Simulation summary

r²SCAN+rVV10, from the elastic constants gives SnK2As2S6 (P-3, trigonal) a longitudinal sound velocity vl (polycrystalline average) of 4.31 km s⁻¹, a transverse elastic wave velocity vt of the polycrystalline material of 2.41 km s⁻¹ and a ΘD (elastic) of 266 K. PBEsol, from the elastic constants gives rock-salt ZrC a longitudinal sound velocity vl (polycrystalline average) of 8.30 km s⁻¹, a transverse elastic wave velocity vt of the polycrystalline material of 5.03 km s⁻¹ and a ΘD (elastic) of 708 K. In experiments on it, the longitudinal speed of sound is 8.24 km/s (298 K) and the Debye temperature is 649 K (calorimetric, per gram-atom of alloy, low-temperature heat capacity). PBEsol, from the elastic constants gives Th4Y4La3 (I4/mmm, tetragonal) a longitudinal sound velocity vl (polycrystalline average) of 3.06 km s⁻¹, a transverse elastic wave velocity vt of the polycrystalline material of 1.79 km s⁻¹ and a ΘD (elastic) of 185 K. r²SCAN, from the elastic constants gives RhF6 (R-3) a longitudinal sound velocity vl (polycrystalline average) of 2.06 km s⁻¹, a transverse elastic wave velocity vt of the polycrystalline material of 1.22 km s⁻¹ and a ΘD (elastic) of 166 K.